Calculated properties

Compound; Space group; Case; Functional; Highest power factor normalised by the relaxation time at 300 K [×10¹⁰ W/(m K² s)]; Highest power factor normalised by the relaxation time at 600 K [×10¹⁰ W/(m K² s)]; Highest power factor normalised by the relaxation time at 900 K [×10¹⁰ W/(m K² s)]
Ba3CaTi2O8; P-3m1; holes; r2SCAN+SOC; 23; 27; 27